Computed values

* wurtzite mercury telluride, (11-20) in-plane biaxial strain of -1.2%: BLYP strain-induced change in total energy 1.471 meV atom⁻¹, average in-plane stress (σ_xx + σ_yy)/2 (tensile > 0) -0.517 GPa
* TaMo3S8 (P-6m2), +4.5% biaxial strain in the (0001) plane: GFN1-xTB (tight binding) (remark: doubtful: it relaxed to a cell whose proportions differ from the given one's by over 8%) theoretical band-gap energy 0.00 eV
* aluminum gallium nitride (AlGa3N4) (Cm, monoclinic), ordering with Cm symmetry, 42% of pairs unlike: PBEsol lattice constant a 11.65 Å, lattice parameter b 3.164 Å, c 5.477 Å, mass density 5.445 g/cm3, average nearest-neighbour interatomic distance 1.919 Å
* Ag-Cu-In compound AgCuIn4 (I422, tetragonal), ε_[001] = +3%, uniaxial: LDA D(E) averaged from about 0.2 eV below to about 0.2 eV above E_F 0.379 states/eV per atom, strain-induced change in total energy 1.867 meV atom⁻¹